Computed values

Q: What does HSE06+D3(BJ) give for C<sub>12</sub>H<sub>18</sub>P<sub>2</sub>O<sub>5</sub> (P1) (at 1.5 GPa)?
A: The calculated minimum direct band gap is 2.712 eV.

Q: What does HSE06+D3(BJ) give for C<sub>17</sub>H<sub>10</sub>N<sub>5</sub>O<sub>8</sub>Te<sub>4</sub> (P-1) (remark: doubtful: the cell isn't fully relaxed)?
A: The calculated minimum direct band gap is 1.335 eV, the direction-averaged hole mass m<sub>h</sub> (harmonic mean) is 1.010 m_e, the Hill-averaged shear modulus G<sub>H</sub> is 5.03 GPa, the VRH Young's modulus is 13.47 GPa and the Voigt-Reuss-Hill Poisson ratio ν<sub>VRH</sub> is 0.339.

Task: estimate the HSE06 result for ordered GaSc<sub>0.5</sub>Al<sub>1.5</sub>N<sub>2</sub>P (Cm) (+1% isotropic strain within the (001) plane).
Answer: calculated minimum direct band gap 0.816 eV, strain energy per atom 1.975 meV per atom and mean in-plane stress (negative in compression) 2.233 GPa

Task: estimate the HSE06 result for In4AlN5 (Cm) (-1.5% biaxial strain in the (001) plane, other dimensions held).
Answer: calculated minimum direct band gap 1.203 eV